Simulation summary

rutile TiO2 with 2 Sc for Ti and 1 O vacancy in 8 formula units, lowest arrangement found, (001) film at -2% biaxial strain, space group Imm2, the ideal rutile cell's axes a ≤ b
functional: PBEsol on r²SCAN+rVV10 geometries
remark: not checked against measurements
average a-axis dynamical effective charge of oxygen: -2.76 e
⟨Z*bb⟩ of O: -2.76 e
Born effective charge along c averaged over all O ions: -3.11 e

silicon-alloyed rutile TiO2 containing 1 Si in place of Ti per 8 formula units, epitaxial (110) film, -2% misfit strain, C2/m phase, ideal rutile frame with a ≤ b
functional: PBEsol on r²SCAN+rVV10 geometries
remark: not checked against measurements; for one orientation of the dopants
average a-axis dynamical effective charge of oxygen: -2.76 e
⟨Z*bb⟩ of O: -2.76 e
Born effective charge along c averaged over all O ions: -3.40 e

perovskite modification of CdTiO3, stress-free, space group Pna21, pseudocubic axes a ≤ b ≤ c
functional: PBEsol on r²SCAN+rVV10 geometries
remark: not checked against measurements
average a-axis dynamical effective charge of oxygen: -3.18 e
⟨Z*bb⟩ of O: -3.18 e
Born effective charge along c averaged over all O ions: -3.08 e

rutile-based superlattice of TiO2 and GeO2 layered parallel to the (001) plane, (m, n) = (5, 1) cation layers, stress σ = 0, SG C2/m, ideal rutile basis, a ≤ b
functional: PBEsol on r²SCAN+rVV10 geometries
remark: not checked against measurements
average a-axis dynamical effective charge of oxygen: -2.91 e
⟨Z*bb⟩ of O: -2.91 e
Born effective charge along c averaged over all O ions: -3.48 e

rutile-phase TiO2 containing 2 Al in place of Ti and 1 vacant O site per 8 formula units, lowest-energy configuration found, (110) film under +2% biaxial strain, space group Cm, ideal rutile axes with a ≤ b
functional: PBEsol on r²SCAN+rVV10 geometries
remark: not checked against measurements
average a-axis dynamical effective charge of oxygen: -2.57 e
⟨Z*bb⟩ of O: -2.57 e
Born effective charge along c averaged over all O ions: -2.95 e

anatase polymorph of TiO2 with substitution of 1 Ti by In and 1 O by F in every 8 formula units, lowest arrangement found, stress-free, space group Cmm2, the ideal anatase cell's axes a ≤ b
functional: PBEsol on r²SCAN+rVV10 geometries
remark: not checked against measurements
average a-axis dynamical effective charge of oxygen: -2.84 e
⟨Z*bb⟩ of O: -3.21 e
Born effective charge along c averaged over all O ions: -2.80 e
average a-axis dynamical effective charge of fluorine: -3.48 e
⟨Z*bb⟩ of F: -0.83 e
Born effective charge along c averaged over all F ions: -1.00 e

rutile TiO2 with 2 Bi for Ti and 1 O vacancy in 16 formula units, lowest arrangement found, stress-free, space group Cm, the ideal rutile cell's axes a ≤ b
functional: PBEsol on r²SCAN+rVV10 geometries
remark: not checked against measurements; the rutile cell can't hold a distortion that may lower it
average a-axis dynamical effective charge of oxygen: -3.02 e
⟨Z*bb⟩ of O: -3.02 e
Born effective charge along c averaged over all O ions: -3.57 e

perovskite modification of LaScO3, (111) film at 0% biaxial strain, space group Pnma, pseudocubic axes a ≤ b ≤ c
functional: PBEsol on r²SCAN+rVV10 geometries
remark: not checked against measurements; functionals give different space groups
average a-axis dynamical effective charge of oxygen: -2.67 e
⟨Z*bb⟩ of O: -2.79 e
Born effective charge along c averaged over all O ions: -2.79 e

rs-MgO (16-f.u. supercell, 1 Mg replaced with Be), pseudomorphic (111) layer, equibiaxial strain 0%, crystal symmetry R3m, pseudocubic axis convention a ≤ b ≤ c
functional: PBEsol on r²SCAN+rVV10 geometries
remark: not checked against measurements
average a-axis dynamical effective charge of oxygen: -1.97 e
⟨Z*bb⟩ of O: -1.97 e
Born effective charge along c averaged over all O ions: -1.97 e

rutile-phase TiO2 containing 1 Zn in place of Ti and 1 vacant O site per 8 formula units, energetically most favorable arrangement found, stress-free monoclinic cell (Cm), referred to ideal rutile axes with a ≤ b
functional: PBEsol on r²SCAN+rVV10 geometries
remark: not checked against measurements
average a-axis dynamical effective charge of oxygen: -2.76 e
⟨Z*bb⟩ of O: -2.76 e
Born effective charge along c averaged over all O ions: -3.19 e

a (001) superlattice of rock-salt MgO and BeO, 5 and 1 cation planes in turn, stress-free, space group P21, pseudocubic axes a ≤ b
functional: PBEsol on r²SCAN+rVV10 geometries
remark: not checked against measurements; functionals give different space groups
average a-axis dynamical effective charge of oxygen: -1.92 e
⟨Z*bb⟩ of O: -1.96 e
Born effective charge along c averaged over all O ions: -1.98 e

rs-MgO (16-f.u. supercell, 1 Mg replaced with Be), (111) film clamped to the lattice of VN, space group Cm, pseudocubic axes a ≤ b ≤ c
functional: PBEsol on r²SCAN+rVV10 geometries
remark: not checked against measurements
average a-axis dynamical effective charge of oxygen: -1.96 e
⟨Z*bb⟩ of O: -1.96 e
Born effective charge along c averaged over all O ions: -1.96 e

anatase TiO2 with 1 Pb for Ti and 1 O vacancy in 12 formula units, lowest arrangement found, stress-free, space group P1, the ideal anatase cell's axes a ≤ b
functional: PBEsol on r²SCAN+rVV10 geometries
remark: not checked against measurements; the anatase cell is partly reconstructed
average a-axis dynamical effective charge of oxygen: -2.95 e
⟨Z*bb⟩ of O: -3.17 e
Born effective charge along c averaged over all O ions: -2.74 e

layered Ruddlesden-Popper perovskite Sr3Ti2O7, epitaxial (001) film at -1% misfit strain, I4/mmm symmetry, axes referred to the undistorted Ruddlesden-Popper cell, a ≤ b
functional: PBEsol on r²SCAN+rVV10 geometries
remark: not checked against measurements
average a-axis dynamical effective charge of oxygen: -3.10 e
⟨Z*bb⟩ of O: -3.10 e
Born effective charge along c averaged over all O ions: -2.78 e

SrTiO3-based perovskite alloy with 1 La on the Sr sublattice and 1 Al on the Ti sublattice per 4 formula units, most stable of the configurations considered, (001) layer under +2% equibiaxial strain, sp. gr. P1, a ≤ b (pseudocubic)
functional: PBEsol on r²SCAN+rVV10 geometries
remark: not checked against measurements; for one orientation of the dopants
average a-axis dynamical effective charge of oxygen: -2.89 e
⟨Z*bb⟩ of O: -2.89 e
Born effective charge along c averaged over all O ions: -2.98 e

perovskite modification of SrHfO3, (001)-oriented film under +3% biaxial strain, Pnma phase, pseudocubic axes with a ≤ b
functional: PBEsol on r²SCAN+rVV10 geometries
remark: not checked against measurements
average a-axis dynamical effective charge of oxygen: -2.73 e
⟨Z*bb⟩ of O: -2.73 e
Born effective charge along c averaged over all O ions: -2.76 e

silicon-alloyed rutile TiO2 containing 4 Si in place of Ti per 8 formula units, Cm (No. 8), one SQS, σij = 0, ideal rutile frame with a ≤ b
functional: PBEsol on r²SCAN+rVV10 geometries
remark: not checked against measurements
average a-axis dynamical effective charge of oxygen: -2.41 e
⟨Z*bb⟩ of O: -2.41 e
Born effective charge along c averaged over all O ions: -2.81 e

Ruddlesden-Popper Sr4Ti3O10 with 1 Al and 1 Nb substituting for Ti per 2 formula units, lowest arrangement found, stress-free, space group Cmmm, the ideal Ruddlesden-Popper cell's axes a ≤ b
functional: PBEsol on r²SCAN+rVV10 geometries
remark: not checked against measurements
average a-axis dynamical effective charge of oxygen: -2.92 e
⟨Z*bb⟩ of O: -2.92 e
Born effective charge along c averaged over all O ions: -2.74 e

anatase-phase TiO2 with 1 Ga substituted for Ti and 1 H inserted interstitially in a cell of 16 formula units, lowest-energy configuration found, zero stress, space group P1, axes of the ideal anatase cell with a ≤ b
functional: PBEsol on r²SCAN+rVV10 geometries
remark: not checked against measurements
average a-axis dynamical effective charge of oxygen: -3.18 e
⟨Z*bb⟩ of O: -3.10 e
Born effective charge along c averaged over all O ions: -2.74 e
average a-axis dynamical effective charge of hydrogen: 0.66 e
⟨Z*bb⟩ of H: 0.56 e
Born effective charge along c averaged over all H ions: 0.46 e

anatase TiO2 with 2 Si for Ti in 8 formula units, one quasi-random cell, stress-free, space group C2/m, the ideal anatase cell's axes a ≤ b
functional: PBEsol on r²SCAN+rVV10 geometries
remark: not checked against measurements
average a-axis dynamical effective charge of oxygen: -2.81 e
⟨Z*bb⟩ of O: -2.87 e
Born effective charge along c averaged over all O ions: -2.59 e

anatase TiO2 with 1 Sc for Ti and 1 F for O in 8 formula units, lowest arrangement found, stress-free, space group Cmm2, the ideal anatase cell's axes a ≤ b
functional: PBEsol on r²SCAN+rVV10 geometries
remark: not checked against measurements
average a-axis dynamical effective charge of oxygen: -2.88 e
⟨Z*bb⟩ of O: -3.28 e
Born effective charge along c averaged over all O ions: -2.80 e
average a-axis dynamical effective charge of fluorine: -3.21 e
⟨Z*bb⟩ of F: -0.81 e
Born effective charge along c averaged over all F ions: -1.17 e

perovskite SrTiO3, (001) film clamped to the lattice of SrIrO3, space group Ima2, pseudocubic axes a ≤ b
functional: PBEsol on r²SCAN+rVV10 geometries
remark: not checked against measurements
average a-axis dynamical effective charge of oxygen: -3.08 e
⟨Z*bb⟩ of O: -3.08 e
Born effective charge along c averaged over all O ions: -3.24 e

Al-doped rutile TiO2 with 1 Al replacing Ti and 1 interstitial H per 8 formula units, pseudomorphic (110) film on IrO2, lowest-energy arrangement identified, space group P1, parent rutile axes, a ≤ b
functional: PBEsol on r²SCAN+rVV10 geometries
remark: not checked against measurements
average a-axis dynamical effective charge of oxygen: -2.82 e
⟨Z*bb⟩ of O: -2.87 e
Born effective charge along c averaged over all O ions: -2.96 e
average a-axis dynamical effective charge of hydrogen: 0.70 e
⟨Z*bb⟩ of H: 0.60 e
Born effective charge along c averaged over all H ions: 0.47 e

zirconium-alloyed rutile TiO2 containing 1 Zr in place of Ti per 16 formula units, stress-free, space group Fmmm, the ideal rutile cell's axes a ≤ b
functional: PBEsol on r²SCAN+rVV10 geometries
remark: not checked against measurements; its symmetry isn't settled
average a-axis dynamical effective charge of oxygen: -3.12 e
⟨Z*bb⟩ of O: -3.12 e
Born effective charge along c averaged over all O ions: -3.78 e